Relaxed structures from a DFT study of interstitial H at the P core of the 30° Shockley partial in InP (F-43m)

They can include metastable forms and reference structures, such as a clean host or a free molecule. Learned potentials proposed many of the starting structures, and made any amorphous part.

The defect in the dipole's cell (HIn288P288, charge +1), relaxed in r2SCAN:
577
Lattice="22.3452 -20.4671 0.9988 21.172 20.4671 -0.9253 0 0 16.707" pbc="T T T"
P 13.006 9.795 -0.405
In 27.551 7.217 -0.256
P 27.513 9.774 -0.257
In 15.441 10.638 -0.274
In 29.908 10.639 -0.34
P 17.9 6.387 -0.225
P 25.144 6.373 -0.195
In 20.323 7.229 -0.19
P 20.287 9.783 -0.206
In 22.702 10.629 -0.202
P 15.467 13.196 -0.249
P 22.7 13.185 -0.162
In 17.893 14.044 -0.171
In 25.106 14.033 -0.198
In 25.224 3.818 -0.133
P 17.965 16.6 -0.077
P 25.13 16.591 -0.114
In 20.387 17.468 -0.056
In 22.946 0.413 0.028
P 13.535 -0.498 0.149
In 15.875 0.428 0.05
P 18.299 -3.837 0.215
In 20.706 -2.987 0.176
In 27.998 -2.975 0.235
In 13.558 -3.062 0.298
P 30.527 -7.217 0.39
P 32.976 -3.738 0.368
In 11.177 -6.576 0.489
In 32.949 -6.315 0.483
P 11.227 -4.055 0.502
P 8.736 -7.284 0.621
In 6.345 -3.01 0.74
In 35.417 -2.925 0.849
H 11.563 2.906 0.791
P 6.399 -0.438 0.871
In 4.058 0.465 0.992
P 42.963 -0.441 1.099
In 40.567 0.423 1.167
P 4.391 3.003 1.242
P 35.62 -0.395 1.279
In 6.819 3.863 1.323
P 6.897 6.408 1.41
In 35.924 3.884 1.518
P 35.968 6.436 1.559
In 9.318 7.227 1.632
P 9.986 -0.634 1.651
P 33.52 3.127 1.689
In 31.146 7.284 1.702
P 31.13 9.831 1.731
In 11.796 10.68 1.667
P 14.257 6.385 1.766
P 28.763 6.385 1.827
P 16.658 9.793 1.825
In 26.313 10.624 1.839
In 14.485 3.847 1.899
In 28.829 3.825 1.889
P 21.529 6.377 1.906
In 16.688 7.242 1.854
In 23.942 7.223 1.894
P 23.905 9.779 1.883
In 19.082 10.637 1.882
P 19.093 13.193 1.92
P 26.305 13.182 1.876
In 21.508 14.045 1.936
P 31.264 -0.453 1.979
P 19.194 2.974 1.962
P 26.43 2.97 1.959
In 21.609 3.822 1.972
P 21.566 16.602 2.029
In 23.975 17.466 2.001
P 24.178 -0.441 2.113
In 19.36 0.424 2.143
In 26.579 0.416 2.073
P 12.148 2.779 2.087
In 21.927 -16.619 2.249
P 16.958 -0.435 2.199
In 12.315 0.228 2.237
P 19.525 -17.485 2.298
P 22.001 -14.061 2.334
In 24.411 -13.205 2.337
In 21.995 -6.393 2.341
P 21.931 -3.838 2.268
In 17.108 -2.992 2.309
In 24.344 -2.991 2.272
In 33.509 0.661 2.333
In 17.197 -13.196 2.397
P 17.202 -10.642 2.428
P 24.441 -10.649 2.37
In 19.608 -9.796 2.376
In 26.857 -9.799 2.413
P 19.584 -7.24 2.362
P 26.855 -7.243 2.383
P 14.714 -3.858 2.421
P 29.232 -3.833 2.357
In 31.653 -2.948 2.393
In 14.756 -6.417 2.453
In 29.274 -6.387 2.459
In 9.962 -3.115 2.487
P 31.724 -10.673 2.557
In 12.375 -9.825 2.568
P 12.358 -7.273 2.613
P 34.163 -7.217 2.599
In 7.532 -6.442 2.718
In 36.599 -6.396 2.828
P 7.559 -3.886 2.778
In 7.823 0.42 2.81
P 36.658 -3.839 2.919
In 39.105 -3.008 3.017
P 2.976 -0.44 3.099
P 39.37 -0.461 3.236
In 0.584 0.434 3.159
In 36.979 0.373 3.349
P 8.123 2.93 3.362
P 37.096 2.957 3.571
P 10.584 6.318 3.713
In 34.772 7.265 3.664
In 10.537 3.748 3.819
In 32.379 3.985 3.805
P 32.343 6.514 3.795
In 13.011 7.217 3.838
P 13.008 9.786 3.771
In 29.925 10.652 3.832
In 27.558 7.235 3.917
P 27.524 9.791 3.919
In 15.435 10.641 3.905
P 15.455 13.201 3.929
P 15.598 2.961 4.035
P 30.036 2.967 3.964
In 25.224 3.823 4.039
P 17.898 6.376 3.955
P 25.153 6.379 3.98
In 20.319 7.228 3.989
P 20.29 9.784 3.971
In 22.706 10.634 3.976
P 22.716 13.193 4.013
In 17.882 14.042 4.011
In 25.125 14.049 3.979
In 30.124 0.388 4.107
P 22.821 2.971 4.069
In 18.014 3.823 4.059
P 17.943 16.598 4.112
P 25.191 16.613 4.06
In 20.363 17.463 4.125
P 20.588 -0.439 4.217
P 27.733 -0.449 4.2
In 22.983 0.419 4.194
P 23.123 -17.475 4.334
In 25.536 -16.609 4.341
In 15.702 0.408 4.266
In 18.313 -16.63 4.395
P 25.619 -14.053 4.43
In 20.79 -13.209 4.428
P 23.206 -7.242 4.437
P 18.323 -3.845 4.391
P 25.564 -3.844 4.38
In 20.725 -2.992 4.352
In 27.983 -2.99 4.42
P 18.386 -14.067 4.473
In 28.034 -13.195 4.503
P 20.81 -10.649 4.463
P 28.087 -10.638 4.512
In 16.001 -9.806 4.528
In 23.221 -9.798 4.455
P 15.977 -7.254 4.526
In 18.379 -6.4 4.455
In 25.625 -6.398 4.461
P 32.99 -3.728 4.542
In 13.498 -3.047 4.516
P 13.281 -0.501 4.459
P 13.601 -10.658 4.624
In 30.513 -9.783 4.627
P 30.532 -7.216 4.565
In 11.114 -6.372 4.676
In 32.953 -6.308 4.658
P 11.063 -3.777 4.696
P 8.731 -7.26 4.798
In 6.433 -3.005 4.909
In 35.457 -2.969 5.02
P 6.739 -0.441 4.998
In 4.29 0.426 5.133
In 33.595 0.653 5.131
P 42.881 -0.445 5.288
In 40.49 0.426 5.369
P 4.441 2.982 5.404
P 35.841 -0.472 5.483
In 6.869 3.825 5.459
P 6.93 6.385 5.573
In 35.95 3.893 5.676
P 35.975 6.442 5.741
In 9.357 7.218 5.779
In 11.796 10.68 5.838
P 11.85 2.879 5.94
P 33.563 3.104 5.862
P 14.234 6.361 5.947
In 31.139 7.294 5.901
P 31.127 9.838 5.913
In 28.817 3.83 6.031
P 28.757 6.39 6
In 16.667 7.22 6.029
P 16.651 9.778 5.998
In 26.313 10.619 6.016
P 26.42 2.971 6.133
In 14.286 3.801 6.056
P 21.533 6.377 6.082
In 23.945 7.222 6.068
P 23.904 9.777 6.06
In 19.075 10.628 6.057
P 19.095 13.185 6.092
P 26.299 13.174 6.058
In 21.509 14.043 6.106
P 31.472 -0.381 6.182
P 19.221 2.971 6.156
In 21.628 3.824 6.157
P 21.573 16.601 6.192
In 23.98 17.475 6.156
P 16.991 -0.447 6.313
P 24.151 -0.445 6.307
In 19.384 0.42 6.286
In 26.541 0.418 6.274
In 21.913 -16.615 6.427
P 19.508 -17.483 6.474
P 21.994 -14.058 6.51
In 24.403 -13.195 6.515
P 24.442 -10.639 6.545
P 19.581 -7.238 6.548
In 21.992 -6.393 6.523
P 21.927 -3.839 6.455
P 29.26 -3.811 6.529
In 17.115 -3.001 6.472
In 24.339 -2.993 6.454
In 17.204 -13.192 6.574
P 17.202 -10.638 6.615
In 19.608 -9.794 6.558
In 26.861 -9.789 6.592
P 26.864 -7.231 6.559
In 14.765 -6.438 6.622
In 29.288 -6.371 6.633
P 14.73 -3.885 6.572
In 31.682 -2.904 6.568
In 12.101 0.391 6.599
P 31.729 -10.68 6.728
In 12.374 -9.832 6.705
P 12.361 -7.282 6.704
P 34.161 -7.216 6.774
In 7.527 -6.456 6.907
In 9.93 -3.112 6.923
In 36.596 -6.399 7.018
P 7.53 -3.906 6.998
P 36.646 -3.844 7.127
In 39.084 -2.994 7.206
P 3.003 -0.429 7.184
In 7.683 0.446 7.229
In 0.605 0.435 7.274
P 39.31 -0.443 7.459
In 36.918 0.452 7.604
P 8.091 2.968 7.566
P 9.929 -0.635 7.752
P 37.095 3.007 7.76
In 34.76 7.277 7.842
In 10.558 3.751 7.94
P 10.575 6.327 7.895
P 13.006 9.793 7.946
In 32.366 3.902 7.954
P 32.352 6.456 7.962
In 12.997 7.225 8.008
In 29.909 10.638 8.013
P 30 3.001 8.13
P 17.898 6.387 8.129
In 27.552 7.217 8.099
P 20.286 9.782 8.148
P 27.514 9.774 8.098
In 15.437 10.635 8.079
P 15.467 13.193 8.105
In 30.181 0.455 8.211
P 15.563 2.972 8.16
In 17.979 3.837 8.21
In 25.229 3.819 8.224
P 25.146 6.374 8.159
In 20.32 7.228 8.164
In 22.7 10.628 8.152
P 22.699 13.184 8.191
In 17.892 14.043 8.182
In 25.104 14.032 8.155
P 25.129 16.588 8.237
P 27.786 -0.431 8.345
P 22.824 2.966 8.257
P 17.963 16.599 8.275
In 20.385 17.467 8.296
P 20.546 -0.436 8.41
In 15.867 0.438 8.407
In 22.95 0.413 8.386
P 23.133 -17.476 8.496
In 25.55 -16.611 8.489
In 20.71 -2.988 8.534
P 13.529 -0.485 8.522
In 18.322 -16.62 8.579
P 25.627 -14.055 8.591
In 20.792 -13.204 8.606
P 20.816 -10.647 8.64
In 23.226 -9.794 8.632
P 23.215 -7.238 8.612
In 18.366 -6.396 8.637
In 25.631 -6.389 8.635
P 18.303 -3.838 8.577
P 25.578 -3.834 8.554
In 27.997 -2.974 8.587
P 18.389 -14.061 8.652
In 28.05 -13.212 8.656
P 28.088 -10.65 8.683
In 15.986 -9.805 8.712
P 15.961 -7.248 8.717
P 30.528 -7.222 8.74
P 32.976 -3.739 8.72
In 13.552 -3.044 8.665
P 13.574 -10.632 8.803
In 30.512 -9.792 8.794
In 11.178 -6.575 8.843
In 32.949 -6.316 8.834
P 11.228 -4.056 8.857
P 8.738 -7.286 8.975
In 6.344 -3.011 9.09
In 35.417 -2.925 9.202
P 6.388 -0.444 9.218
In 4.054 0.469 9.34
P 42.961 -0.442 9.449
In 40.565 0.422 9.518
P 35.62 -0.395 9.633
P 4.398 3.004 9.588
In 6.843 3.841 9.633
P 6.915 6.395 9.76
In 35.925 3.884 9.872
P 35.968 6.435 9.913
In 9.348 7.221 9.947
P 9.975 -0.642 9.994
P 33.521 3.127 10.044
In 11.793 10.683 10.012
P 11.903 2.913 10.053
P 14.245 6.385 10.114
In 31.147 7.285 10.057
P 31.131 9.832 10.086
In 14.311 3.831 10.209
In 28.832 3.826 10.244
P 28.764 6.386 10.182
In 16.674 7.233 10.205
In 23.94 7.222 10.248
P 16.655 9.787 10.177
P 23.904 9.778 10.237
In 19.078 10.634 10.235
In 26.312 10.623 10.193
P 26.304 13.181 10.229
P 31.265 -0.452 10.333
P 19.186 2.973 10.318
P 26.434 2.97 10.315
In 21.602 3.822 10.329
P 21.527 6.376 10.258
P 19.091 13.19 10.273
In 21.506 14.043 10.289
In 26.582 0.416 10.428
P 21.563 16.6 10.381
In 23.972 17.463 10.35
P 24.182 -0.442 10.47
In 12.242 0.401 10.518
In 19.353 0.424 10.499
P 19.521 -17.485 10.647
In 21.921 -16.618 10.593
P 21.935 -3.839 10.624
In 24.347 -2.992 10.627
P 16.949 -0.428 10.557
P 21.999 -14.061 10.684
In 24.41 -13.204 10.683
P 24.44 -10.647 10.72
In 19.609 -9.797 10.731
P 19.587 -7.241 10.718
P 26.854 -7.241 10.734
In 21.997 -6.394 10.696
P 29.232 -3.83 10.707
In 17.106 -2.984 10.665
In 31.654 -2.947 10.745
In 33.51 0.661 10.686
In 17.198 -13.199 10.752
P 17.204 -10.645 10.785
In 26.856 -9.796 10.759
In 14.753 -6.408 10.812
In 29.273 -6.382 10.804
P 14.71 -3.847 10.781
In 9.96 -3.111 10.837
P 31.724 -10.675 10.904
In 12.375 -9.824 10.923
P 12.358 -7.271 10.968
P 34.163 -7.213 10.951
In 7.532 -6.443 11.07
P 7.558 -3.889 11.127
In 7.819 0.425 11.143
In 36.6 -6.395 11.18
P 36.659 -3.839 11.273
In 39.105 -3.008 11.371
P 2.969 -0.443 11.445
In 0.578 0.433 11.51
P 39.372 -0.461 11.59
In 36.98 0.373 11.703
P 8.116 2.933 11.71
P 37.097 2.957 11.924
In 10.571 3.74 12.028
In 34.773 7.266 12.019
P 10.576 6.323 12.066
P 32.344 6.515 12.149
P 13.006 9.795 12.121
In 32.381 3.986 12.16
In 12.998 7.228 12.173
In 29.926 10.655 12.186
P 15.523 2.97 12.339
P 30.038 2.968 12.319
P 17.891 6.374 12.304
P 25.153 6.379 12.333
In 20.314 7.223 12.341
In 27.558 7.235 12.271
P 20.287 9.78 12.324
P 27.525 9.792 12.272
In 15.436 10.642 12.254
In 22.703 10.631 12.328
P 15.456 13.202 12.282
In 25.123 14.047 12.331
P 22.82 2.969 12.421
In 17.959 3.818 12.389
In 25.223 3.823 12.393
P 22.714 13.191 12.366
In 17.882 14.043 12.364
P 25.186 16.611 12.412
In 22.982 0.418 12.547
In 30.126 0.389 12.462
P 17.944 16.599 12.466
In 20.363 17.463 12.479
P 20.587 -0.44 12.57
P 27.735 -0.449 12.554
In 15.665 0.423 12.608
P 23.109 -17.476 12.679
In 18.314 -16.632 12.748
In 25.515 -16.604 12.665
P 18.323 -3.844 12.743
P 25.566 -3.844 12.734
In 20.726 -2.992 12.706
P 18.387 -14.069 12.827
P 25.616 -14.05 12.776
In 20.791 -13.21 12.78
In 28.033 -13.19 12.828
P 20.812 -10.651 12.817
In 23.223 -9.799 12.807
P 23.209 -7.243 12.791
In 18.38 -6.399 12.808
In 25.626 -6.398 12.814
In 13.476 -2.988 12.845
In 27.985 -2.99 12.773
P 13.218 -0.427 12.752
P 28.083 -10.633 12.859
In 16.002 -9.806 12.882
P 15.979 -7.253 12.878
P 30.529 -7.201 12.912
P 32.991 -3.724 12.895
P 13.602 -10.657 12.978
In 30.503 -9.764 12.955
In 11.115 -6.366 13.029
In 32.954 -6.304 13.009
P 11.059 -3.769 13.047
P 8.732 -7.256 13.151
In 6.428 -3.012 13.254
P 6.728 -0.447 13.331
In 35.458 -2.967 13.373
In 4.278 0.419 13.479
In 33.597 0.654 13.485
P 42.883 -0.445 13.643
In 40.491 0.426 13.724
P 4.385 2.978 13.74
In 6.786 3.837 13.735
P 35.843 -0.471 13.836
P 6.913 6.394 13.914
In 35.952 3.893 14.03
P 35.977 6.442 14.095
In 9.32 7.294 14.07
P 11.844 2.876 14.24
P 33.566 3.104 14.216
In 11.803 10.689 14.188
P 14.238 6.373 14.283
In 31.14 7.296 14.255
P 31.127 9.84 14.267
In 14.288 3.822 14.398
In 28.817 3.831 14.384
P 21.53 6.375 14.433
P 28.757 6.391 14.354
In 16.676 7.225 14.379
In 23.943 7.221 14.421
P 16.651 9.782 14.351
P 23.903 9.777 14.413
In 19.076 10.629 14.409
In 26.312 10.619 14.369
P 19.095 13.186 14.445
P 26.298 13.175 14.412
P 31.473 -0.38 14.536
P 19.2 2.971 14.483
P 26.42 2.97 14.486
In 21.614 3.822 14.5
In 21.51 14.043 14.46
P 21.573 16.602 14.546
In 23.981 17.474 14.51
P 16.974 -0.442 14.647
In 19.372 0.421 14.63
In 26.542 0.417 14.628
P 24.151 -0.446 14.66
P 19.508 -17.483 14.828
In 21.913 -16.616 14.779
P 21.928 -3.84 14.809
In 17.109 -2.996 14.817
In 24.341 -2.995 14.808
P 21.995 -14.059 14.863
In 17.205 -13.193 14.928
In 24.403 -13.195 14.863
P 24.443 -10.64 14.898
In 19.61 -9.795 14.911
In 26.861 -9.787 14.941
P 19.583 -7.239 14.901
P 26.865 -7.23 14.913
In 21.994 -6.395 14.876
P 14.717 -3.867 14.893
P 29.26 -3.81 14.884
In 31.684 -2.903 14.923
In 12.082 0.381 14.947
P 17.204 -10.639 14.967
In 14.761 -6.424 14.963
In 29.287 -6.369 14.987
P 31.718 -10.627 15.069
In 12.375 -9.83 15.058
P 12.36 -7.278 15.056
P 34.163 -7.21 15.129
In 7.526 -6.454 15.26
In 9.928 -3.115 15.275
In 36.598 -6.396 15.371
P 7.526 -3.902 15.35
P 36.647 -3.842 15.481
P 3.006 -0.429 15.541
In 39.086 -2.993 15.56
In 0.606 0.434 15.63
In 7.676 0.404 15.559
In 10.216 4.015 15.747
P 39.312 -0.442 15.814
P 7.939 2.962 15.882
In 36.919 0.453 15.959
P 9.932 -0.632 16.116
P 37.098 3.007 16.115
P 10.552 6.444 16.225
In 34.761 7.278 16.194
In 32.366 3.902 16.307
P 32.352 6.457 16.315
In 13.036 7.229 16.351
P 15.574 2.966 16.494
P 30 3.001 16.483
In 30.18 0.454 16.565
P 22.817 2.966 16.601
In 17.994 3.837 16.552
P 27.786 -0.432 16.699
In 25.54 -16.608 16.849
P 20.54 -0.435 16.754
P 23.128 -17.477 16.853
In 18.326 -16.621 16.935
P 25.62 -14.054 16.945
P 25.578 -3.836 16.908
P 18.391 -14.061 17.007
In 20.795 -13.205 16.962
In 28.038 -13.206 17.001
P 20.817 -10.648 16.994
P 28.085 -10.647 17.037
In 23.228 -9.796 16.987
P 23.215 -7.24 16.967
In 18.365 -6.395 16.986
In 25.632 -6.39 16.99
In 15.985 -9.801 17.06
P 15.958 -7.244 17.058
P 13.575 -10.631 17.155
In 30.505 -9.784 17.157
